DFT results

Q: What does PET-MAD-S 1.6 (machine-learned potential) give for Cs2MgH2F2 (I4/mmm) (-3% uniaxial strain along [001])?
A: The energy relative to the unstrained cell is 2.010 meV/atom and the uniaxial stress, positive in tension is -1.197 GPa.